Formula; Symmetry; Method; Remark; ΔE_mix vs. Pm3̄m LaAlO₃ and Pm3̄m LuAlO₃ [meV atom⁻¹]
Al₄Lu₃LaO₁₂; Im3̄m, no. 229; r²SCAN; doubtful: the cell and its end members may not have kept one structure; 6.313
Al₄LuLa₃O₁₂; Im3̄m, no. 229; AM05; doubtful: it includes the strain energy of another functional's geometry; 3.885
Al₂LuLaO₆; P4/mmm, no. 123; MS1; doubtful: it includes the strain energy of another functional's geometry; 7.854